Calculated properties

* Ag2MgS2Se2Si in C2: DFT (PBEsol) elastic-constant Debye temperature TD 225.1 K
* FrAg2CuTe2 (francium silver copper telluride) in C2/m, lattice fixed to that of FrAg2CuSe2: DFT (PBEsol) elastic-constant Debye temperature TD 126.9 K
* Pd4Al3Ga3 in Pm, Pm order with 61% unlike pairs: PET-OMAD-S (machine-learned potential) elastic-constant Debye temperature TD 351.8 K
* intermetallic Y2PtZn in P4/mmm: HISS elastic-constant Debye temperature TD 271.3 K
* Sc2SbS in R-3m: r2SCAN meta-GGA elastic-constant Debye temperature TD 398.0 K
* F2HTl in R-3m: N12 elastic-constant Debye temperature TD 113.5 K
* Na2BrI in R-3m: SevenNet-l3i5 (machine-learned potential) elastic-constant Debye temperature TD 165.2 K
* Br2I2PbRb2 in I4/mmm: r2SCAN meta-GGA elastic-constant Debye temperature TD 110.3 K
* CN2V2W in I4/mmm: PET-OMat-S (machine-learned potential) elastic-constant Debye temperature TD 606.8 K
* HfTe3Se in Ama2: r2SCAN meta-GGA elastic-constant Debye temperature TD 198.0 K
* Br2ClHK4 in P2/m: DFT (PBEsol) elastic-constant Debye temperature TD 201.7 K
* intermetallic SrPt2Zn3 in Cmcm: PET-OMat-S (machine-learned potential) elastic-constant Debye temperature TD 222.4 K
* Fe2AlSi (iron aluminum silicide) in P4/mmm: r2SCAN meta-GGA elastic-constant Debye temperature TD 717.1 K
* intermetallic Pt6Cu2Zn in Fmmm, lattice fixed to that of Au6Cu2Zn: r2SCAN meta-GGA elastic-constant Debye temperature TD 204.7 K
* Nb3InN (niobium indium nitride) in Cmcm: HSE06 hybrid DFT elastic-constant Debye temperature TD 327.7 K
* Al2As3Ga4P3 in Pm: GFN1-xTB (tight binding) elastic-constant Debye temperature TD 334.9 K
* intermetallic NbRh2Co in Ama2: DFT (PBEsol) elastic-constant Debye temperature TD 492.0 K
* Ag2Br2Cl2Mg in Cmmm: vdW-DF2 elastic-constant Debye temperature TD 158.4 K
* Ag2In2S3Te in C2: DFT (PBEsol) elastic-constant Debye temperature TD 192.0 K
* InHfZr2N4 (indium hafnium zirconium nitride) in P2/m: r2SCAN meta-GGA elastic-constant Debye temperature TD 539.4 K
* Y2LuZn6Al6 in Fmmm: DFT (PBEsol) elastic-constant Debye temperature TD 398.6 K
* In3AlAs2Sb2 in Amm2: PET-OMat-S (machine-learned potential) elastic-constant Debye temperature TD 226.3 K
* La4ScGa3O12 (lanthanum scandium gallium oxide) in P-1, lattice fixed to that of La4AlGa3O12: HSE06 hybrid DFT elastic-constant Debye temperature TD 543.3 K
* intermetallic Au7Pb in Fm-3m: r2SCAN meta-GGA (remark: doubtful) elastic-constant Debye temperature TD 104.5 K